## TS4 for the aqueous cleavage of the Zr-O bond in the Zr(OH)3-OZr(OH)3 cluster model of ZrO2 by H3PO4, 1 further explicit water, etchant at 1 mol/L, a path on which the metal first binds the new group; at this point: Zr-O breaks
B3LYP-D4/C-PCM results
Zr-O bond distance (bond to the leaving group): 3.188 Å
magnitude of the imaginary vibrational frequency: 75 cm-1

## the third transition state in the aqueous cleavage of the Zr-O bond of ZrF3-OSi(OH)3 (a cluster model of a silicate of Zr) by H3PO4, 3 further explicit waters, etchant at 1 mol/L, a path on which the metal first binds the new group; at this point: Zr-O breaks
B3LYP-D4/C-PCM results
Zr-O bond distance (bond to the leaving group): 2.929 Å
magnitude of the imaginary vibrational frequency: 70 cm-1

## gas-phase reaction ZrF4 + H2O2 → Zr(OOH)F3 + HF
ωB97X-D3(BJ) results
Zr-O distance (new bond, first product): 2.01 Å
Zr–O Mayer bond order in the first product (new bond): 1.10
Hirshfeld charge q(Zr) in the first product: 0.94 e
distance between the newly bonded H and F atoms in the second product: 0.93 Å
second-product Mayer bond order for the newly created H–F bond: 0.97